r²SCAN predicts that titanium monosulphide (TiS) in P6̄m2, hexagonal (remark: doubtful) has an average DOS within approximately ±0.2 eV of the Fermi level of 0.155 states/eV per atom.